DFT results

Q: What does DFT (PBEsol) give for LuNi2CuZn2 [Cmmm]?
A: The resistivity of a square wire of width 8 nm at 300 K, including spin-orbit coupling is 15.5 micro-ohm cm.

Task: estimate the optB86b-vdW result for AgAuS2 [C2/m].
Answer: volume 20.3 Å^3/atom

Q: What does r2SCAN+U give for TcCuO₄ [I4̄, tetragonal]?
A: The modulus of rigidity (G) is 3 GPa and the E is 6 GPa.

Q: What does r2SCAN meta-GGA give for Zr₂ScN₃ [Immm, orthorhombic]?
A: The modulus of rigidity (G) is 173 GPa and the E is 421 GPa.

Task: estimate the r2SCAN meta-GGA result for Pd₃MgB [R3̄c, rhombohedral].
Answer: net spin moment 0.00 Bohr magnetons per atom

Q: What does DFT (PBEsol) give for BeThB₃ [P4/mbm, tetragonal]?
A: The ρ_calc is 7.73 g/cm³, the energy above the convex hull of competing phases is 64 meV per atom and the density of states at the Fermi level is 0.19 per eV per atom.

Task: estimate the DFT (PBEsol) result for BiSnHg₂Ra₄ [P4/mmm, tetragonal].
Answer: volume 39.0 Å^3/atom

Task: estimate the r2SCAN+rVV10 result for CsTeO₂F [Cm, monoclinic].
Answer: ρ_calc 5.09 g/cm³, energy above the convex hull of competing phases 61 meV per atom and crystal binding energy relative to isolated atoms 3.78 eV/atom

Task: estimate the r2SCAN meta-GGA result for Be₂SiO₄ [I4̄2d, tetragonal] (temperature: 300).
Answer: phonon thermal conductivity along the c axis at 300 K from r2SCAN Boltzmann transport calculations 84.28 W/m·K

Q: What does HSE06 hybrid DFT give for NbLiTeSe [P6₃mc, hexagonal]?
A: The calculated VBM–CBM gap is 0.91 eV.

Q: What does r2SCAN+rVV10 give for CdGeSe₃ [C222₁, orthorhombic]?
A: The ρ_calc is 5.07 g/cm³, the energy above the convex hull of competing phases is 14 meV per atom and the crystal binding energy relative to isolated atoms is 3.16 eV/atom.

Q: What does r2SCAN with independent particles and HSE06's gap give for AuSr₂O₃ [Cmcm, orthorhombic]?
A: The Abbe number Vd is 8.9, the difference in optical absorption threshold between polarizations is 0.41 eV, the independent-particle electronic dielectric constant is 5.10, the theoretical maximum solar cell efficiency for a film 500 nm thick is 3.5 % and the absorption coefficient at 589 nm is 0.00 per μm.

Task: estimate the HSE06+D3 result for WTeSe [Pnma, orthorhombic].
Answer: volume 21.4 Å^3/atom

Task: estimate the HSE06 hybrid DFT result for NiRb₂As₂ [Cmcm, orthorhombic].
Answer: calculated VBM–CBM gap 1.55 eV

Task: estimate the r2SCAN+rVV10 result for TaHg₂BiO₃F₃ [Pc, monoclinic].
Answer: calculated VBM–CBM gap 0.00 eV

Task: estimate the r2SCAN meta-GGA result for Ni₂Fe(001) [I4/mmm, tetragonal].
Answer: E_vac − EF 4.38 eV

Task: estimate the HSE06 hybrid DFT result for Au3Cr7O12 [P63/mcm].
Answer: calculated Eg (with SOC) 2.30 eV, ρ_calc 7.80 g/cm³ and energy above the convex hull of competing phases 55 meV per atom

When GeAs2Te4 (trigonal, R-3m) is measured, the density is 6.26 g/cm³ (X-ray density).
Q: What does r2SCAN+rVV10 give for GeAs₂Te₄ [Cm, monoclinic]?
A: The ρ_calc is 6.30 g/cm³, the energy above the convex hull of competing phases is 18 meV per atom and the crystal binding energy relative to isolated atoms is 2.89 eV/atom.

Task: estimate the r2SCAN+rVV10 result for K2Cd2Te3 [P41212].
Answer: net spin moment 0.00 Bohr magnetons per atom

Task: estimate the r2SCAN+rVV10 result for OsSb₂ [Pnnm, orthorhombic].
Answer: modulus of rigidity (G) 101 GPa and E 246 GPa

Task: estimate the r2SCAN+U result for VLi₂O₂Cl [C2/m, monoclinic].
Answer: volume 10.8 Å^3/atom

Task: estimate the r2SCAN, at 0 K, by one route result for Ti₃ZnBi₂Sr₂O₁₂ [C2, monoclinic].
Answer: spontaneous polarisation 80.5 μC/cm2

Task: estimate the DFT-LDA result for IrRhHfLu [F4̄3m, cubic].
Answer: bulk modulus B 190 GPa

Task: estimate the r2SCAN+rVV10 with the gap of HSE06, with independent particles result for AlMnSi [P4/nmm, tetragonal].
Answer: thin-film extinction coefficient (k) at λ = 365 nm 1.50 and film refractive index at 365 nm 4.93